PBEsol run on Cs4Ca2Cl4IBr3 [Amm2], +0.5% axial strain in the [010] direction finished: average volume per atom = 37 Å³ per atom
PBEsol run on intermetallic YGa3 [Pm-3m], -1% equibiaxial strain in (001) finished: average volume per atom = 18 Å³ per atom
r2SCAN run on intermetallic NiCo6Al [P4/mmm] finished: average volume per atom = 11 Å³ per atom
HSE06 run on ordered In0.2Ga0.8N [Cm] finished: average volume per atom = 12 Å³ per atom
r2SCAN run on copper metavanadate [P-1], -1% axial strain in the [001] direction finished: average volume per atom = 12 Å³ per atom
r2SCAN run on intermetallic Ru3Co2Al5 [R-3m], at p = 12 GPa finished: average volume per atom = 12 Å³ per atom
r2SCAN run on dicobalt germanide [P-62m] finished: average volume per atom = 12 Å³ per atom
PBEsol run on Fe14AlGe (iron aluminum germanide) [Cmmm] finished: average volume per atom = 11 Å³ per atom